* Zr5ZnIn3 (P63/mcm): r2SCAN volume 21.6 Å³/atom
* Cu6AgZn12 (R-3): r2SCAN volume 13.1 Å³/atom
* tetragonal strontium calcium copper oxide (SrCaCu₂O₄) (No. 139): r2SCAN volume 12.4 Å³/atom
* monoclinic KMn(CO₃)(PO₄) (No. 4): r2SCAN+U volume 12.9 Å³/atom
* monoclinic C₁₀H₁₂Se₄ (No. 14): r2SCAN+rVV10 volume 11.7 Å³/atom
* perovskite NaVF₃: r2SCAN+U volume 12.2 Å³/atom
* rhombohedral lanthanum gadolinium hafnium oxide (La₃GdHf₄O₁₄) (No. 166): r2SCAN volume 14.0 Å³/atom
* Mg3Ni4Ga2 (C2/m): r2SCAN volume 15.0 Å³/atom
* orthorhombic KW₂O₂Br₆ (No. 71): r2SCAN+U+rVV10 volume 25.2 Å³/atom
* Rb2UOCl5 (I4mm): r2SCAN+U volume 30.3 Å³/atom
* rhombohedral Y₃Fe₇Cu₂ intermetallic (No. 166): r2SCAN volume 15.8 Å³/atom
* triclinic Pb₂Cu₇(AsO₄)₆ (No. 2): r2SCAN+U volume 12.5 Å³/atom